DFT results

Sr6ZrO8 (Fm-3m), temperature: 600; Boltzmann equation in PET-MAD, on a structure that the potential relaxed and DFT didn't; coherence (tunnelling) conductivity normalised to total κ$_{L}$ at 600 K (BTE, MLIP force constants) 19.68 %; 4ph share of the total scattering rate of heat-carrying phonons at 600 K (phonon BTE with an ML potential) 8.4 %; κ-weighted median phonon MFP (MLIP, BTE, 600 K) 12.4 nm; lattice thermal conductivity κ$_{a}$ at 600 K (Boltzmann transport, ML potential) 2.45 W/(m·K); lattice thermal conductivity along the b axis at 600 K from the Boltzmann transport equation with a machine-learning potential 2.45 W/(m·K); lattice thermal conductivity along [001] at 600 K obtained by solving the BTE with MLIP force constants 2.45 W/(m·K)